DFT results

MnScAlS4 (Imma), T = 600 K
functional: r2SCAN
frequency ω at which the normalized cumulative κL reaches 50%: 49 cm^-1
frequency ω at which the normalized cumulative κL reaches 90%: 162 cm^-1

Ag2HgGeS4 (I-42m)
functional: r2SCAN
volume: 23.1 Å³/atom